DFT results

Formula & Case & Theory & Closest Ni–S distance [Å] & Sheet deformation energy [eV] \\
\hline
one Ni atom on free-standing monolayer 1H-MoS2 with Re in place of one Mo & at the transition state for passing through & r2SCAN+rVV10 & 2.35 & 2.70 \\